MgCdHg$_3$Te$_5$(010) (space group Imm2, #44) (thickness t = 9.2 Å) was studied in DFT (r2SCAN), where its electron affinity (EA) equals 4.1 eV.

The (11-20) surface of Cd4ZnSe2Te3 (space group R3m) (8.8 Å film) was studied in optPBE-vdW, where its electron affinity (EA) equals 4.3 eV.

Within DFT (r2SCAN), MgZnS$_2$(100) (space group Pmn2$_1$, #31) (thickness t = 11.7 Å) is found to have an electron affinity (EA) of 2.9 eV.

Within DFT (r2SCAN), Rb$_4$KI$_5$(100) (space group I4/mmm, #139) (thickness t = 10.2 Å) is found to have an electron affinity (EA) of 1.4 eV.

Within DFT (LDA), a sheet of gamma-H4NBr (space group P4/nmm) (1 layer) is found to have an electron affinity (EA) of 2.5 eV.

Within DFT (LDA), tetragonal yttrium oxide chloride(100) (thickness t = 3.9 Å) is found to have an electron affinity (EA) of 2.7 eV.

InAlPSb(010) (space group Cc, #9) (thickness t = 17.0 Å) was studied in PBEsol+D3(BJ), where its electron affinity (EA) equals 3.9 eV.

CuGe$_3$As$_4$(110) (space group Pmn2$_1$, #31) (thickness t = 10.4 Å) was studied in SCAN+rVV10, where its electron affinity (EA) equals 4.6 eV.

Within HISS, SnGeO$_4$(100) (space group Pmmm, #47) (thickness t = 7.6 Å) is found to have an electron affinity (EA) of 5.3 eV.

Within rev-vdW-DF2, a sheet of LiYI4 (space group P2/m) (2 layers) is found to have an electron affinity (EA) of 4.3 eV.

Within DFT (r2SCAN), SnGe$_4$Si(010) (space group Cm, #8) (8.2 Å slab, dangling bonds saturated with H) is found to have an electron affinity (EA) of 3.3 eV.

Sr$_2$SiF$_8$(001) (space group C2/m, #12) (thickness t = 8.7 Å) was studied in vdW-DF3-opt2, where its electron affinity (EA) equals 1.4 eV.

PbSnSSe(010) (space group Cm, #8) (thickness t = 18.8 Å) was studied in hybrid DFT (HSE06), where its electron affinity (EA) equals 3.5 eV.

A two-dimensional (2D) nanosheet of ScI$_3$ (scandium(III) iodide) (space group R-3, #148) (2L) was studied in vdW-DF2, where its electron affinity (EA) equals 4.4 eV.

The (11-20) surface of CsCaSbCl6 (space group P312) (14.0 Å film) was studied in BLYP, where its electron affinity (EA) equals 3.2 eV.

A (100)-oriented surface of AcOCl (actinium oxychloride) (space group P4/nmm, #129) (thickness t = 10.5 Å) was studied in hybrid DFT (HSE06), where its electron affinity (EA) equals 1.2 eV.

MgHgI$_2$(11-20) (space group R-3m, #166) (thickness t = 12.3 Å) was studied in optPBE-vdW, where its electron affinity (EA) equals 3.5 eV.

A two-dimensional (2D) nanosheet of CdI$_2$ (cadmium diiodide) (space group P-3m1, #164) (1-layer slab) was studied in rVV10, where its electron affinity (EA) equals 4.2 eV.

Within r2SCAN+rVV10, the (11-20) surface of CaZnPH (space group P63mc) (9.9 Å film) is found to have an electron affinity (EA) of 2.8 eV.

Within DFT-PBEsol, Sc$_4$C$_2$SbTe(11-20) (space group P-6m2, #187) (thickness t = 6.9 Å) is found to have an electron affinity (EA) of 3.4 eV.

Within DFT-PBEsol, Sn$_4$GeSe$_5$(110) (space group I4, #79) (thickness t = 13.1 Å) is found to have an electron affinity (EA) of 3.8 eV.

Within mBEEF, a two-dimensional (2D) nanosheet of SnInSbTe$_4$ (space group R3m, #160) (2L) (remark: doubtful) is found to have an electron affinity (EA) of 5.4 eV.

A (101)-oriented surface of CdO (cadmium monoxide) (space group I4/m, #87) (thickness t = 10.4 Å) was studied in PBEsol+D3(BJ), where its electron affinity (EA) equals 4.9 eV.

YGaF$_6$(001) (space group Fm-3m, #225) (thickness t = 4.1 Å) was studied in r2SCAN+D3(BJ)-ATM, where its electron affinity (EA) equals 3.3 eV.